DFT results

transition-state theory on r2SCAN+rVV10 predicts that the reaction N-H* + Hf(NMe2)4 → N-Hf(NMe2)3* + HNMe2 (Hf(NMe2)4 = tetrakis(dimethylamido)hafnium) at a full inhibitor layer of (dimethylamino)trimethylsilane (bound by SiMe3(NMe2) + H* → SiC3H9* + C2H7N; 2.0 per nm²), less one molecule per cell, on OH/NH-covered β-Si$_3$N$_4$(0001), with 6.0 OH nm⁻² and 6.0 NH nm⁻² (1.50 nm² cell, gas at 10 Pa) (remark: not checked against measurements; an unconfirmed saddle; other bonds change too; the slab has a lower form; with estimated vibrations) has a log10 of the forward prefactor in s⁻¹ at 250 °C, with the adsorbed state as the initial state of 13.1 and a log k (base 10, k in s⁻¹) for the surface reaction from the adsorbed state at 250 °C of -0.2.